DFT results

triclinic Na<sub>7</sub>Ba<sub>4</sub>CaMg<sub>4</sub>SiO<sub>4</sub>(PO<sub>4</sub>)<sub>7</sub> (space group P1), Na<sub>i</sub> by r²SCAN -> relaxation volume of one Na interstitial 39.5 Å^3